[PBEsol+U+SOC] magnesium neodymium silicide (Mg2NdSi2) in P4/mmm: electronic density of states near the Fermi level (within about 0.4 eV) = 0.357 states/eV per atom, largest local spin magnetic moment μ_spin = 2.891 Bohr magnetons, largest orbital moment magnitude on any atom = 2.407 Bohr magnetons
[TM] Ag in Fm-3m, (311) surface, 8.6 Å film: electron work function = 4.2 eV [measured: Ag (Fm-3m): work function = 4.52 eV]
[PET-MAD-S 1.6 (machine-learned potential)] Mg2Ag3In in P-3m1: formation energy = -0.2 eV/atom
[r²SCAN] titanium tantalum aluminum carbide (TiTaAl2C4) in C2/m, (010) surface plane, slab thickness = 4.6 Å: mean nearest-neighbor separation = 2.108 Å, separation of the film's two opposite outermost atomic planes = 3.220 Å, minimum distance between any two atoms = 2.043 Å
[r2SCAN+rVV10] thallium indium iodide (Tl4InI5) in Immm, (010) surface plane, slab thickness = 10.3 Å: surface energy = 0.2 J/m^2
[sX-LDA] Ga2Al2Te3Se3 in P1 (remark: doubtful: it includes the strain energy of another functional's geometry): ΔE_mix vs. Cc GaAlTe3 and Cc GaAlSe3 = 26.66 meV/atom
[HSE] In4P3As in Pmm2, sulfur substituting for arsenic, 1/4 substitution: computed largest energy gap near the Fermi level = 0.979 eV, computed HOMO-LUMO energy gap ΔE_HL = 0.000 eV
[GGA-PBEsol] AlB2-type ScB2, selenium substituting for boron, 1/16 substitution: substitutional energy = 1.6 eV
[optB88-vdW] CrNi4 intermetallic in I4/m, (110) surface plane, slab thickness = 3.9 Å: electronic density of states near the Fermi level (within about 0.2 eV) = 1.848 states/eV per atom
[HSE] YPd4Al3 in R-3m, Ge substituting for Al (7-fold site), 1 in 12: electronic density of states near the Fermi level (within about 0.4 eV) = 0.332 states/eV per atom
[r2SCAN+SOC] TiRu2Ge in Fm-3m, (110) surface, 10.6 Å film: electron work function = 4.3 eV
[GGA-PBEsol] palladium bismuth selenide (Pd5BiSe) in P4/mmm, lead substituting for bismuth, 1/4 substitution (remark: doubtful: the average over energy may be far from the value at the Fermi level itself, and can even change the other way): electronic density of states near the Fermi level (within about 0.4 eV) = 0.603 states/eV per atom